Calculated properties

Formula; Case; Functional; Remark; Relative energy of the parent bulk polymorph, referenced to bulk monoclinic P21/c [meV per cation]
free-standing cubic (P-43m) ZrO2(111) slab with 5 cation layers; H2O adsorbed on both faces, 2 per 45 Å² on each; one-shot HSE06 on r2SCAN+rVV10 orbitals and geometries; not checked against measurements; 126.6
free-standing HfO2 slab (parent phase: polar orthorhombic Pca21, orientation: (011), cation layers: 8); c as the polar axis, uptake of 1 HF per surface in a 37 Å² cell; r2SCAN on r2SCAN+rVV10 geometries; not checked against measurements; 61.7
free-standing Hf0.5Zr0.5O2 slab (parent phase: polar orthorhombic Pca21, orientation: (011), cation layers: 5); P ∥ c, alternating Hf/Zr planes, unpassivated; LDA on r2SCAN+rVV10 geometries; not checked against measurements; 43.3